According to DFT-r2SCAN, HfMo2N3 in C2/m (+0.8% axial strain in the [010] direction) has a maximum first-shell bond length around hafnium of 2.279 Å and a mean transverse strain ε_trans of -0.189 %.